oxygen vacancy near the a-La₂O₃/a-SiO₂ interface, site in the amorphous SiO₂ film, 3.3 Å off interface 1, CN = 2 (Si)
functional: HSE06
remark: one site in one model; a metastable level; this method missed its lab check; includes rebonding
charge transition level above the a-La₂O₃ VBM for -1 → 0, at the fixed geometry of the initial charge state: 0.83 eV
lattice relaxation energy following the vertical -1 → 0 transition: 3.42 eV
mass-weighted distortion ΔQ (0/-1): 13.5 amu^½ Å